Computed values

We ran DFT (PBE) on HgCdCr12Ge2 [Fm-3] (remark: doubtful: it includes the strain energy of another functional's geometry) and found that its Cr6CdGe–Cr6HgGe mixing energy (Pm-3 endmembers as reference) is -0.265 meV per atom.